We ran r2SCAN and PBEsol+U on MnTiVSe2S2 in Cm (remark: signs depend on the cell's orientation) and found that its d31 is 0.0 pC/N, its d32 is 1.7 pC/N, its d33 is -3.6 pC/N and its d35 is -5.5 pC/N.
We ran PBEsol+U on Nb₃O₅ in Cc, monoclinic (remark: signs depend on the cell's orientation) and found that its d31 is -0.1 pC/N, its d32 is 1.8 pC/N, its d33 is 0.1 pC/N and its d35 is 4.8 pC/N.
When AsPO₅ in P2₁2₁2₁, orthorhombic is calculated with r2SCAN meta-GGA (remark: signs depend on the cell's orientation), the d14 is 1.0 pC/N, the d25 is 0.4 pC/N and the d36 is 0.5 pC/N.
When CaZn₂Ti₂O₇ in Imm2, orthorhombic is calculated with r2SCAN meta-GGA (remark: signs depend on the cell's orientation), the d15 is 19.0 pC/N, the d24 is 14.7 pC/N, the d31 is -5.6 pC/N, the d32 is -2.7 pC/N and the d33 is 14.6 pC/N.
We ran r2SCAN meta-GGA on ZnAs₂ in I4₁22, tetragonal (remark: signs depend on the cell's orientation) and found that its d14 is -7.4 pC/N.
We ran r2SCAN+rVV10 and r2SCAN on BaSrZnAs₂ in Cmc2₁, orthorhombic (remark: signs depend on the cell's orientation) and found that its d15 is 4.1 pC/N, its d24 is 18.5 pC/N, its d31 is 4.5 pC/N, its d32 is 23.7 pC/N and its d33 is -37.8 pC/N.
When AgInAl₄Se₈ in C2, monoclinic is calculated with r2SCAN+rVV10 and r2SCAN (remark: signs depend on the cell's orientation), the d34 is -5.4 pC/N and the d36 is -2.4 pC/N.
We ran r2SCAN+U and HSE06 on YMn₃(BO₃)₄ in R3, rhombohedral (remark: signs depend on the cell's orientation) and found that its d11 is 3.7 pC/N, its d14 is -0.6 pC/N, its d15 is -2.6 pC/N, its d22 is 0.8 pC/N, its d31 is 0.3 pC/N and its d33 is 0.7 pC/N.
We ran r2SCAN and HSE06 on zinc-blende MnSe in F-43m (remark: signs depend on the cell's orientation) and found that its d14 is 4.0 pC/N.
We ran r2SCAN meta-GGA on Cu₂AlBSe₄ in I-4, tetragonal (remark: signs depend on the cell's orientation) and found that its d14 is -0.8 pC/N, its d15 is -1.3 pC/N, its d31 is -1.6 pC/N and its d36 is 1.9 pC/N.
When AgMg₂InSe₄ in Cm, monoclinic is calculated with r2SCAN+rVV10 and r2SCAN (remark: signs depend on the cell's orientation), the d11 is 4.2 pC/N, the d12 is -3.8 pC/N, the d13 is 0.8 pC/N, the d15 is 18.0 pC/N, the d24 is -4.9 pC/N and the d26 is -8.3 pC/N.
When NbSeO5 in P1 is calculated with r2SCAN+rVV10 and r2SCAN (remark: signs depend on the cell's orientation), the d11 is 1.7 pC/N, the d12 is 0.6 pC/N, the d13 is -2.0 pC/N, the d14 is -1.1 pC/N, the d15 is 1.5 pC/N and the d16 is 35.4 pC/N.
We ran r2SCAN+U and HSE06 on Bi₂NiGaO₆ in R3, rhombohedral (remark: signs depend on the cell's orientation) and found that its d11 is 0.4 pC/N, its d14 is -2.6 pC/N, its d15 is 21.1 pC/N, its d22 is 6.0 pC/N, its d31 is 2.5 pC/N and its d33 is 10.1 pC/N.
We ran r2SCAN meta-GGA on BeP₂ in P4₁2₁2, tetragonal (remark: signs depend on the cell's orientation) and found that its d14 is 0.0 pC/N.
We ran r2SCAN meta-GGA on β-La₂WO₆ (remark: signs depend on the cell's orientation) and found that its d14 is -9.4 pC/N, its d25 is -10.6 pC/N and its d36 is 8.7 pC/N.
We ran r2SCAN meta-GGA on La₂Bi₄O₉ in C2, monoclinic (remark: signs depend on the cell's orientation) and found that its d14 is 27.1 pC/N, its d16 is 21.5 pC/N, its d21 is -0.2 pC/N, its d22 is 6.2 pC/N, its d23 is 0.2 pC/N and its d25 is 4.9 pC/N.
We ran r2SCAN meta-GGA on FeZrTe in F-43m (remark: signs depend on the cell's orientation) and found that its d14 is 8.4 pC/N.
We ran r2SCAN meta-GGA on Ca₃GeS₄ in Pmm2, orthorhombic (remark: signs depend on the cell's orientation) and found that its d15 is 31.2 pC/N, its d24 is 15.5 pC/N, its d31 is -2.8 pC/N, its d32 is 1.1 pC/N and its d33 is 4.4 pC/N.
We ran r2SCAN and HSE06 on lacunar spinel AlMo₄S₈ in F-43m, cubic (remark: signs depend on the cell's orientation) and found that its d14 is 0.0 pC/N.
When MgHgSn₂P₄ in I-4, tetragonal is calculated with r2SCAN+rVV10 and r2SCAN (remark: signs depend on the cell's orientation), the d14 is 3.5 pC/N, the d15 is 0.5 pC/N, the d31 is 0.5 pC/N and the d36 is 2.1 pC/N.
When Sr₂ZnSbAs in Cmc2₁, orthorhombic is calculated with r2SCAN+rVV10 and r2SCAN (remark: signs depend on the cell's orientation), the d15 is -1.0 pC/N, the d24 is -27.7 pC/N, the d31 is 0.0 pC/N, the d32 is -13.6 pC/N and the d33 is 13.0 pC/N.
We ran r2SCAN meta-GGA on AgMg₂InS₄ in Cm, monoclinic (remark: signs depend on the cell's orientation) and found that its d11 is 5.6 pC/N, its d12 is -4.2 pC/N, its d13 is 0.5 pC/N, its d15 is 19.5 pC/N, its d24 is -6.9 pC/N and its d26 is -7.3 pC/N.
We ran r2SCAN meta-GGA on La₃ScO₆ in Cmc2₁, orthorhombic (remark: signs depend on the cell's orientation) and found that its d15 is 7.2 pC/N, its d24 is 7.7 pC/N, its d31 is -1.3 pC/N, its d32 is 0.3 pC/N and its d33 is 1.1 pC/N.
When Fe₂AsP₃ in Pm, monoclinic is calculated with r2SCAN meta-GGA (remark: signs depend on the cell's orientation), the d31 is 0.0 pC/N, the d32 is -0.3 pC/N, the d33 is -0.2 pC/N and the d35 is 0.0 pC/N.